First-principles data

## non-crystalline ZrO₂ layer over a non-crystalline Al₂O₃ underlayer, O atom (bonded to 3 Zr at 2.09 to 2.20 Å; 3.2 Å from the defect's centre; 2.5 Å into the amorphous ZrO2 from the interface) at an O vacancy (charge +2; 0.3 Å into the amorphous Al2O3 from the interface) in a stack
HSE06 ΔSCF results
remark: atoms' shifts narrowly missed their lab check; one small model of the interface; includes a wider rearrangement of the stack; atoms move off their sites; the defect has rebonded away from its first site; not converged with the cell's size
ΔEB(O 1s) relative to the same atom in the defect-free system: 0.94 eV